Simulation summary

Compound & Functional & Remark & Migration barrier of the pair of substitutional Zn and a vacancy on Rh sites (along [1-10]) [eV] & Migration barrier of the pair of substitutional Zn and a vacancy on Rh sites (along [11-4]) [eV] & Migration barrier of the Zn interstitial or interstitialcy (along [1-10]) [eV] & Migration barrier of the Zn interstitial or interstitialcy (along [11-4]) [eV] \\
\hline
Zn in fcc Rh: grain-boundary diffusion, Σ9 (221)[1-10] symmetric tilt & RPBE & the same calculation in r2SCAN missed its lab check & 1.00 & 1.12 & 0.72 & 1.60 \\